Computed values

triclinic C₇H₉AgF₄O₄S₂ in P1̄
functional: r²SCAN+rVV10
bulk modulus B: 17 GPa

La4Ti3O12 in R-3
functional: GW (G₀W₀@r²SCAN)
Z(VBM): 0.75
renormalisation factor Z at the conduction-band minimum: 0.76

hexagonal SmCrGe₃ in P6₃/mmc
functional: DFT (r2SCAN)
net non-4f magnetic moment: 0.00 μB per formula unit

orthorhombic BaErCuTe₂Se in Cmcm
functional: r²SCAN+rVV10
E_form: -1.60 eV/atom

hexagonal Zr₄BiSbP₂ in P6̄m2
functional: DFT (r2SCAN)
mean Zr Bader volume: 14.9 Å³
mean Bi Bader volume: 33.2 Å³
mean Sb Bader volume: 31.8 Å³
mean P Bader volume: 24.3 Å³

tetragonal ScCoRuSi₂ in I4̄m2
functional: DFT (r2SCAN)
principal component of the electric field gradient at the scandium site: -2.58 ×10²¹ V/m²
η_Q(Sc): 0.00
magnitude of the Sc quadrupole coupling constant: 13.7 MHz
maximum scandium nuclear quadrupole resonance (NQR) frequency: 2.94 MHz
principal component of the electric field gradient at the cobalt site: 0.88 ×10²¹ V/m²
η_Q(Co): 0.00

monoclinic LuICl₂ in C2/m
functional: r²SCAN+rVV10
Cl 3p-band center vs. VBM (occupied states): -2.49 eV

orthorhombic ScNb₂Ru₅B₂ in Cmmm
functional: DFT (r2SCAN)
interband contribution to ε_2 at 0.5 eV: 26
interband contribution to ε_2 at 0.75 eV: 14
interband contribution to ε_2 at 1 eV: 16
interband contribution to ε_2 at 1.25 eV: 18
interband contribution to ε_2 at 1.5 eV: 22
interband contribution to ε_2 at 2 eV: 31

Ti7NiC5 in Cmcm
functional: DFT (r2SCAN)
density of states at the Fermi level: 0.28 per eV per atom

monoclinic Mg₂Pd₂Au in C2/m
functional: DFT (r2SCAN)
principal component of the electric field gradient at the magnesium site: 0.45 ×10²¹ V/m²
η_Q(Mg): 0.29
magnitude of the Mg quadrupole coupling constant: 2.16 MHz
maximum magnesium nuclear quadrupole resonance (NQR) frequency: 0.637 MHz
principal component of the electric field gradient at the palladium site: -2.09 ×10²¹ V/m²
η_Q(Pd): 0.78

monoclinic LiTaAs₂O₆ in C2
functional: r²SCAN with spin–orbit coupling
E_g (r2SCAN+SOC): 4.12 eV

rhombohedral Hf₄TaC₅ in R3̄m
functional: DFT (r2SCAN)
mean Hf Bader volume: 11.0 Å³
mean Ta Bader volume: 11.1 Å³
mean C Bader volume: 13.4 Å³

monoclinic NpPuN₃ in C2/m
functional: DFT (r2SCAN)
magnetic moment: 1.20 μB per atom

Pd3Au2Sb2 in C2/m
functional: DFT (r2SCAN)
elastic constant C46: 4.3 GPa

orthorhombic BaPtBi in Imma
functional: r²SCAN+rVV10
interband contribution to ε_2 at 0.5 eV: 17
interband contribution to ε_2 at 0.75 eV: 15
interband contribution to ε_2 at 1 eV: 16
interband contribution to ε_2 at 1.25 eV: 15
interband contribution to ε_2 at 1.5 eV: 9.7
interband contribution to ε_2 at 2 eV: 11

B2 HoAu
functional: DFT (r2SCAN)
remark: metallic, and in good metals electrons carry most of the heat
K/G: 2.79
speed of longitudinal sound waves: 3.33 km/s
transverse sound velocity: 1.64 km/s
mean acoustic wave velocity: 1.84 km/s
Debye temperature θ_D: 194 K
minimum lattice contribution to the thermal conductivity: 0.46 W/m·K

Ag3SiF8 in C222
functional: DFT (r2SCAN)
average Ag Bader charge: 0.98 e
average Si Bader charge: 3.41 e
average F Bader charge: -0.79 e

La2Ir2Ga in C2/c
functional: DFT (r2SCAN)
density of states at the Fermi level: 0.44 per eV per atom

SrLaTi2O6 in I-42m
functional: r²SCAN+U
CIELAB lightness L*: 37
a*: -2
b* value: -7
chroma C*: 8

monoclinic Nb₄FeRu₅ in C2/m
functional: DFT (r2SCAN)
Fe magnetic moment: 2.31 μ_B

monoclinic Pu₂NI₃ in C2/m
functional: r²SCAN+rVV10
hole mass along the b-axis: 24 mₑ
hole mass 4° off the bc-plane normal: 28 mₑ
hole band mass in a direction inclined at 4° to [001]: 40 mₑ

Na2AgPbF6 in R3
functional: DFT (r2SCAN)
F 2p orbital occupancy per atom: 5.7
occupied F 2p band center relative to the Fermi level: -3.72 eV

triclinic C₂₈H₃₀MnN₄O₈ in P1̄
functional: r²SCAN+rVV10
C 2p orbital occupancy per atom: 2.6
C 2p-band center vs. VBM (occupied states): -6.37 eV
O 2p orbital occupancy per atom: 4.8
O 2p-band center vs. VBM (occupied states): -5.04 eV

orthorhombic Sc₆MgCo₂ in Immm
functional: DFT (r2SCAN)
shear elastic modulus: 24.1 GPa
elastic modulus (E): 64.5 GPa
ν: 0.34
density: 3.71 g/cm3
incompressibility K: 65.8 GPa
universal anisotropy factor A_U: 0.81